Calculated properties

When a free-standing (-111) film of 5 cation layers cut from monoclinic (P21/c) HfO2 (with 4 × (O replaced by NH) on each face per 44 Å² cell) is calculated with one-shot HSE06 on r²SCAN+rVV10 orbitals and geometries (remark: this method missed its lab check; sensitive to the arrangement of H; the k-mesh can miss a band edge), the ionisation energy (from the bulk band edge, mean of both faces) is 6.11 eV.

When fluorine at the phosphorus position in GaP (gallium monophosphide) (charge +2, F relaxed off the site, no free-carrier scattering, 1e20 defects/cm³) is calculated with HSE06 (partly with r²SCAN force constants) + T-matrix and Boltzmann transport (remark: the same calculation in r2SCAN missed its lab check on dopants that give free carriers; the defect's scattering is probably a little low), the lattice thermal conductivity at 200 K is 42.4 W/(m K), the lattice thermal conductivity at 400 K is 24.8 W/(m K) and the lattice thermal conductivity at 600 K is 18.3 W/(m K).

When gaseous GeHBr2 (name: dibromogermyl radical) is calculated with ωB97X-D3(BJ), the zero-point energy is 0.250 eV.

We ran HSE06 (partly with r²SCAN force constants) + T-matrix and Boltzmann transport on antimony at the gallium position in alpha-gallia (R3̄c, #167) (neutral, averaged over directions) (remark: the same calculation in r2SCAN missed its lab check) and found that its threshold defect concentration (lowering the lattice thermal conductivity at 300 K by 10%) is 6e+19 cm⁻³.

When a Si atom (bonded to 5 O at 1.66 to 1.81 Å; 1.8 Å from the defect's centre; 3.9 Å into the amorphous SiO2 from the interface) at an O dangling bond (backed by one Si) (charge -1; 3.1 Å into the amorphous SiO2 from the interface) in a stack of atomistic model 4 of SiO₂ on the (001) surface of silicon is calculated with HSE (remark: one small model of the interface), the intrinsic-atomic-orbital (IAO) charge of Si (ground state) is 1.80 e.

We ran r²SCAN on P42/nmc tetragonal HfO₂ containing 6.25% yttrium and 6.25% tantalum on the metal sites (clamped to the polar phase's (001) plane at 0% biaxial strain, in its own lowest orientation, one quasi-random Hf28Y2Ta2O64 cell) (remark: not checked against measurements; the tetragonal cell is distorted, and is tetragonal only on average) and found that its mean optical permittivity is 4.69.

When a surface O atom (bonded to Ga, Zn and In, and to Hf of the adsorbate; 1.7 Å below the adsorbate-free surface's top heavy atom) beside intact adsorbed HfCl4 on bare a-InGaZnO₄ (coverage 0.86 per nm²) is calculated with r²SCAN on r²SCAN+rVV10 geometries (remark: one small patch, and a learned potential made the glass), the Bader charge of O (ground state) is -1.32 e and the Bader charge of O (with the core hole, counting its charge) is -0.83 e.

We ran binary-encounter-Bethe (BEB) theory on Hartree-Fock orbitals with an ωB97M-V threshold on gaseous Ta(GeH3)Cl4 (name: tetrachloro(germyl)tantalum) (remark: not checked against measurements; Hartree-Fock's electronic state may differ from DFT's) and found that its electron-impact ionization rate coefficient (Maxwellian electrons, kT = 2 eV) is 3.6e-16 m³/s, its electron-impact ionization rate coefficient (Maxwellian electrons, kT = 3 eV) is 3.4e-15 m³/s, its electron-impact ionization rate coefficient (Maxwellian electrons, kT = 5 eV) is 2.5e-14 m³/s and its electron-impact ionization rate coefficient (Maxwellian electrons, kT = 10 eV) is 1.4e-13 m³/s.

We ran HSE on Cl interstitial in amorphous Ga-Zn-O (Ga:Zn = 2:1) (at a site where it rests at charge -1 as a chloride ion, with Cl bonded to Ga at 2.36 Å, Fermi level at the conduction band minimum, against ½Cl2) (remark: a learned potential made the glass; not checked against measurements; one site in one model) and found that its formation energy (charge -1) is -1.69 eV.

We ran rev-vdW-DF2 on a vacancy of Mo beside an adatom of H in free-standing monolayer 2H-MoSe2 (remark: such values missed their lab check) and found that its transition level above valence band (+1/0) is 0.09 eV, its transition level below conduction band (+1/0) is 1.40 eV, its transition level relative to the vacuum level (+1/0) is -5.44 eV, its transition level above valence band (0/-1) is 0.90 eV, its transition level below conduction band (0/-1) is 0.59 eV and its transition level relative to the vacuum level (0/-1) is -4.63 eV.

We ran RPBE on the Σ5 (001) twist grain boundary in fcc Al (remark: the same calculation in r2SCAN missed its lab check) and found that its grain boundary energy is 0.354 J/m².

We ran rev-vdW-DF2 on r²SCAN+rVV10 geometries on the reaction Si-CH3 + HBr → Si-Br + CH4 of one molecule with one Si-CH3 bond in hydrogenated amorphous silicon carbon nitride (SiCN:H) with 39 at.% H (model composition Si₃₆N₂₂C₂₈H₅₄) (mean over 3 typical bonds) (remark: barely checked against measurements; the glass is a bond-switching model; probably about 0.2 eV too low, to judge by coupled cluster on molecules; at some sites a higher saddle may lie on the way) and found that its transition-state energy (relative to the free gas and the empty glass) is 0.95 eV and its activation barrier (from the molecule's lowest state beside the bond) is 1.11 eV.

When the etch step *Ga + *OH + HF(g) + H2O(g) → *Ga-F + H2O(g) + H2O(g) (HF turning OH into H2O, with H2O as the proton's relay) on slab of GaN(101̄0) with one OH adsorbed at each top-layer Ga site and one H at each top-layer N site (0.99 nm² cell) is calculated with r²SCAN+rVV10, the lower bound on the transition state's imaginary frequency is 520 cm-1.

When the gas-phase reaction InEt3 + H2S → InEt2(SH) + C2H6 is calculated with transition-state theory on PBE0-D3(BJ) (remark: not checked against measurements; the barrier from the reactants' complex may be much higher), the log10 of the rate per molecule in s⁻¹ under 100 Pa of the co-reactant (200 °C) is 0.1, the log10 of the rate per molecule in s⁻¹ under 100 Pa of the co-reactant (300 °C) is 0.5 and the log10 of the rate per molecule in s⁻¹ under 100 Pa of the co-reactant (400 °C) is 0.7.

We ran r²SCAN on cubic TiN (titanium(III) nitride) (Fm3̄m, #225) (in tension along [221], other stresses relaxed) (remark: not checked against measurements; in r2SCAN an instability sets in before the peak) and found that its engineering tensile strain at the peak stress is 30 %.

We ran GGA-PBEsol on cation-deficient rocksalt AlN with 12.5% Zr and 4.17% compensating vacancies on the cation sublattice (stress-free, one quasi-random Al40Zr6N48 cell) (remark: not checked against measurements) and found that its lattice constant a is 4.142 Å.